Computed values

Within r2SCAN, the tungsten–barium complex (W_Hf–Ba_Hf) in m-HfO2 (lowest-energy configuration for each charge state) (remark: not checked against measurements) is found to have a relaxation volume (charge -1, Fermi level at the valence band top) of 21.3 Å³ and a relaxation volume (charge -1, Fermi level at the conduction band bottom) of 20.4 Å³.

Rh on Hf's site in HfZrO4 [Pc] (polar orthorhombic phase, Hf and Zr in alternate (001) planes, charge -2, spin 1/2, about C1 symmetry, nucleus: O with 2 Zr at 2.05 to 2.17 Å and 1 Hf at 2.09 Å, 2.64 Å from the atom with the most spin) was studied in DD-PBE0 on HSE06 geometries (remark: the sign means little, as η is near 1), where its quadrupole coupling eQVzz/h of ¹⁷O equals 1.47 MHz.

The etch step (*Ge)GeBr3 + F(g) → *Ge• + GeBr3F(g) (F• breaking the last Ge-Ge back bond; once the site has reacted with 2 Br2) on Ge(100)-(2×1) passivated with one Br per dimer atom (two per dimer) (cell area 1.28 nm²) was studied in RPBE//r2SCAN+rVV10 (remark: r2SCAN+rVV10 missed its lab check on barriers; includes the strain of a crowded layer; semilocal DFT tends to lower or remove radicals' barriers), where its activation barrier (from the adsorbed state) equals 0.08 eV and its transition-state energy (relative to the separated reactants) equals -0.86 eV.

Within PBEsol ΔSCF on r2SCAN+rVV10 geometries, a Si atom (bonded to 3 O and C) of intact adsorbed Si(nPr)(OMe)3 on Ru(0001) slab with an ordered (2×2) overlayer of O adatoms in threefold hcp positions (¼ monolayer) (adsorbate coverage of 0.57 per nm²) (remark: not checked against measurements) is found to have a core-level Si 2p3/2 binding-energy shift (relative to Si bonded to 3 O and C in gaseous Si(nPr)(OMe)3, after adding the adsorbate-free surface's work function) of 0.31 eV.

Within RPBE on r2SCAN geometries, vacancy-assisted calcium migration in ZrSi2 [Cmcm] (replacing Si, paired with a vacancy on the Si sublattice, axis lengths c < a < b) (remark: not checked against measurements; activation energies built on it missed their lab check) is found to have a migration barrier (along [100]) of 1.64 eV, a upper bound on the migration barrier (within the (010) plane) of 1.69 eV, a upper bound on the migration barrier (in all three dimensions) of 2.68 eV and a top of the highest hop in which the guest moves (above the lowest guest-vacancy pair) of 1.64 eV.

Within HSE06 on r2SCAN geometries, a Ga atom (bonded to 4 O; 3.21 Å from the defect) at an O vacancy holding two H (charge +2; as one H on metal and a hydroxyl; the missing O was bonded to 2 Ga and 1 Zn; nearest metals Ga at 1.8 Å, Zn at 2.2 Å, Ga at 2.9 Å, Zn at 3.1 Å and Ga at 3.2 Å) in gallium zinc oxide (amorphous, 1 Ga per 1 Zn) (remark: such values missed their lab check; a learned potential made the glass) is found to have a quadrupole coupling C_Q of ⁷¹Ga of 14.4 MHz.

The mean spectrum of 8 random O atoms in indium zinc oxide (amorphous, 1 In per 2 Zn) (undefected host, quenched structure no. 2, broadening width 1 eV, energies corrected to reproduce the experimental peak in ZnO) was studied in LAK with a full core hole on r2SCAN geometries (remark: such values missed their lab check; a learned potential made the glass), where its onset of the O K-edge absorption (where the cross-section reaches 0.25 Mb) equals 531.76 eV, its centroid of the O K-edge absorption (over 528 to 548 eV) equals 538.38 eV, its peak energy of the O K-edge absorption (1st of 2 peaks) equals 533.7 eV and its peak energy of the O K-edge absorption (2nd of 2 peaks) equals 537.3 eV.

An I atom (bonded to Ti; one of 4 alike) of gaseous titanium tetraiodide (TiI4) (isolated molecule) was studied in all-electron r2SCAN ΔSCF on r2SCAN+rVV10 geometries, where its core-level I 3d5/2 binding-energy shift (relative to I bonded to H in gaseous HI) equals -1.31 eV.